Calculations on PtSc6S4 (platinum scandium sulfide) [Cmcm] with HSE06 yield a calculated band gap with spin-orbit coupling of 0.00 eV.

Calculations on Ca3AuIn3Ge2 (calcium gold indium germanide) [P-62m] with r²SCAN yield a calculated band gap with spin-orbit coupling of 0.00 eV.

With r²SCAN, we obtain for Sc6Ge2TeS3 [C2/m] a calculated band gap with spin-orbit coupling of 0.00 eV.

With r²SCAN, we obtain for CaPt2Ge2 [P4/nmm] a calculated band gap with spin-orbit coupling of 0.00 eV.

With r²SCAN, we obtain for intermetallic VRhPt [Amm2] a calculated band gap with spin-orbit coupling of 0.00 eV.

Calculations on La3AsTe2 [Immm] with HSE06 yield a calculated band gap with spin-orbit coupling of 0.00 eV.

Calculations on intermetallic Ba6IrPdAg2 [R3] with r²SCAN yield a calculated band gap with spin-orbit coupling of 0.00 eV.

Calculations on intermetallic PtAu2Sn4 [C2/m] with r²SCAN yield a calculated band gap with spin-orbit coupling of 0.00 eV.

Calculations on AuAsSe [P1] with HSE06 yield a calculated band gap with spin-orbit coupling of 0.00 eV.

With r²SCAN, we obtain for intermetallic Ir5Pt4 [I4/mmm] a calculated band gap with spin-orbit coupling of 0.00 eV.

Calculations on intermetallic Mg2Pd3Au3 [Pmmm] with r²SCAN yield a calculated band gap with spin-orbit coupling of 0.00 eV.

Calculations on Y6GeTe5 [C2/m] with HSE06 yield a calculated band gap with spin-orbit coupling of 0.00 eV.

Calculations on K3Li2Ba3Al4O2(BO3)6F [P-62c] with HSE06 yield a calculated band gap with spin-orbit coupling of 5.88 eV.

With r²SCAN, we obtain for intermetallic Ca6Ag2Au [Immm] a calculated band gap with spin-orbit coupling of 0.00 eV.

Calculations on Ba2Pt6ZnP (barium platinum zinc phosphide) [R-3m] with r²SCAN yield a calculated band gap with spin-orbit coupling of 0.00 eV.

Calculations on intermetallic Ni5GaBi [P4/mmm] with HSE06 yield a calculated band gap with spin-orbit coupling of 0.00 eV.